bixbyite diindium trioxide, Mg_In-Mo_In, charge +1, spin 1/2, on the In site with 6 O at a mean 2.18 Å and the In site with 6 O at a mean 2.19 Å, about C1 symmetry, nucleus: Mo with 6 O at 1.81 to 2.20 Å, part of the defect and with the most spin; r²SCAN on HSE06 geometries (remark: not checked against measurements); quadrupole coupling constant e²qQ/h of ⁹⁵Mo -4.08 MHz
wurtzite GaN in P63mc, interstitial Mo, charge +2, spin 1, about Cs symmetry, nucleus: Mo with 6 N at 2.08 to 2.43 Å and 5 Ga at 2.31 to 2.69 Å, part of the defect and with the most spin; HSE06 (remark: not checked against measurements); quadrupole coupling constant e²qQ/h of ⁹⁵Mo 3.58 MHz; electric field gradient asymmetry parameter 0.33